DFT results

bare Ru(0001), surface Ru atom (bonded to 9 Ru, and to 2 C of the adsorbate; 0.1 Å above the adsorbate-free surface's top heavy atom; one of 2 alike) beside intact adsorbed HfCp2Me2, coverage 0.99 per nm²
functional: r2SCAN ΔSCF on r2SCAN+rVV10 geometries
remark: its lab check passed, but had no case like this; at best metastable, as a reacted form is lower
Ru 3d5/2 BE (vs. E_F, one-point calibration to experiment): 279.64 eV
Ru 3d5/2 CLS relative to the substrate component: -0.35 eV
initial-state part of BE(Ru 3d5/2) − BE(substrate Ru 3d5/2): -0.36 eV
final-state component of the Ru 3d5/2 CLS (referenced to the substrate line): 0.01 eV